Calculated properties

With r2SCAN+rVV10 on rev-vdW-DF2 geometries, we obtain for an ordered monolayer of the phosphonic acid C6H7O3P (R-PO(OH)2 → RPO3H* + ½ H2, R = phenyl) on bare Mo(110) (4.09 molecules per nm², 2 per cell) (remark: not checked against measurements) an energy of reaction per attached molecule starting from the unfunctionalised substrate and the gas (negative if downhill) of -3.29 eV and a bare-substrate work function of 4.77 eV.

Calculations on an ordered monolayer of the aminosilane C8H21NSi (O-H* + R-SiMe2(NMe2) → O-SiMe2R* + HNMe2, R = butyl) on hydroxylated (0001) surface of α-Al$_{2}$O$_{3}$ with a bridging OH coverage of 15.3 per nm² (surface density 2.04 molecules per nm², 2 in each cell) with rev-vdW-DF2 (remark: not checked against measurements) yield an energy of reaction per attached molecule starting from the unfunctionalised substrate and the gas (negative if downhill) of -0.61 eV and a monolayer formation energy per unit area from the uncoated surface and the gas (negative if favourable) of -1.2 eV/nm².